Simulation summary

* SiO2-covered Si(110) (model #2), O atom (bonded to 2 Si at 1.63 Å with an angle of 151°; 3.5 Å from the defect's centre; 0.1 Å into the amorphous SiO2 from the interface) at a Si dangling bond (backed by three Si, a centre of the Pb family) (charge +1; 1.5 Å into the Si from the interface) in a stack: hybrid DFT (HSE06) (remark: one small model of the interface) oxygen partial atomic charge (IAO scheme, ground state) -0.90 e